Simulation summary

Calculations on Sr2WAgO6 [#12] (uniaxially strained by +3.6% along [001]) with TM yield a near-Fermi-level density of states (DOS, window half-width ≈ 0.2 eV) of 0.315 states/eV per atom. Calculations on TaW6Ru [#123] with rev-vdW-DF2 yield a near-Fermi-level density of states (DOS, window half-width ≈ 0.2 eV) of 0.719 states/eV per atom. Calculations on Ba2PtNi3 [R-3m] (-2% uniaxial strain along [0001]) with PBEsol yield a near-Fermi-level density of states (DOS, window half-width ≈ 0.2 eV) of 0.464 states/eV per atom, a strain energy of 2.019 meV atom⁻¹ and a tension-positive uniaxial stress of -1.904 GPa. Calculations on YPt2Sn [#194] with r2SCAN+rVV10 yield a near-Fermi-level density of states (DOS, window half-width ≈ 0.2 eV) of 0.414 states/eV per atom.